DFT results

## monoclinic Au6Sn5 in #15, +1.5% (001) biaxial strain
DFT-HSE06 results
cell volume per atom: 22.7 Å3/atom